Calculated properties

PbSe2 (lead diselenide) [I4/mcm, tetragonal], Lu substitutional on Pb, 12.5% Lu doping | rev-vdW-DF2 | calculated occupied-unoccupied gap: 0.000 eV